formula  symmetry  case  functional  valence-band density of states mass from G₀W₀ [m_0]
6H-silicon carbide  P6$_3$mc  -  G0W0 from r2SCAN, with spin-orbit coupling where it matters, at 300 K  2.02
Ra2HfTiO6  Fm-3m  start: HSE06, carriers: holes  G0W0 from HSE06, with spin-orbit coupling where it matters, at 300 K  1.93
triclinic Ag$_3$HgVO$_4$  P1  start: r²SCAN, carriers: holes  G0W0 from r2SCAN, with spin-orbit coupling where it matters, at 300 K  1.02
hexagonal SrIn$_2$AsP  P6$_3$mc  start: r²SCAN, carriers: holes  G0W0 from r2SCAN, with spin-orbit coupling where it matters, at 300 K  0.27